Calculated properties

According to time-dependent r2SCAN, BaGeLi2S4 [#121] has a main EELS peak energy (TDDFT) of 19.9 eV.
At the time-dependent LDA level, hexagonal ReB2 [P63/mmc] shows a main EELS peak energy (TDDFT) of 27.7 eV.
According to time-dependent LDA, Mo11V [#71] has a main EELS peak energy (TDDFT) of 24.6 eV.
At the time-dependent LDA level, Ac4GdS5 [#87] shows a main EELS peak energy (TDDFT) of 25.4 eV.
According to time-dependent LDA, Cl7KS2 [#2] has a main EELS peak energy (TDDFT) of 22.2 eV.
According to time-dependent LDA, B4Mo4Rh3 [#69] has a main EELS peak energy (TDDFT) of 25.8 eV.
At the time-dependent LDA level, AlBeRe2Si2 [#99] shows a main EELS peak energy (TDDFT) of 22.0 eV.
At the time-dependent LDA level, AlB4Mo [#191] shows a main EELS peak energy (TDDFT) of 24.3 eV.
According to time-dependent LDA, Be2Cl6Ra [#2] has a main EELS peak energy (TDDFT) of 23.0 eV.
According to time-dependent LDA, LiAsCl6 [R-3] has a main EELS peak energy (TDDFT) of 22.4 eV.
According to time-dependent LDA, B4MnSc [#65] has a main EELS peak energy (TDDFT) of 22.7 eV.
According to time-dependent LDA, indium monosulfide [#58] has a main EELS peak energy (TDDFT) of 14.7 eV.
At the time-dependent LDA level, Cl6Cs2Mn [#225] shows a main EELS peak energy (TDDFT) of 22.9 eV.
At the time-dependent LDA level, BBeOs2 [#187] shows a main EELS peak energy (TDDFT) of 27.9 eV.
At the time-dependent LDA level, B5C2N5 [P3m1] shows a main EELS peak energy (TDDFT) of 33.7 eV.
According to time-dependent r2SCAN, Re2Pt [Cmcm] has a main EELS peak energy (TDDFT) of 30.0 eV.
According to time-dependent LDA, Mo2CH [#194] has a main EELS peak energy (TDDFT) of 26.3 eV.
At the time-dependent r2SCAN level, Be3Ru [#59] shows a main EELS peak energy (TDDFT) of 22.8 eV.
According to time-dependent LDA, CsAlCl4 [I41/a] has a main EELS peak energy (TDDFT) of 20.6 eV.
At the time-dependent LDA level, Li4Cl [I41/amd] shows a main EELS peak energy (TDDFT) of 12.0 eV.
At the time-dependent r2SCAN level, Li2BaSiS4 [I-42m] shows a main EELS peak energy (TDDFT) of 20.4 eV.
According to time-dependent LDA, AlCl5ILi3 [#146] has a main EELS peak energy (TDDFT) of 18.6 eV.
According to time-dependent r2SCAN, AlB2-type vanadium diboride has a main EELS peak energy (TDDFT) of 25.6 eV.
At the time-dependent LDA level, NaEuPt6B2 [P6/mmm] shows a main EELS peak energy (TDDFT) of 29.7 eV.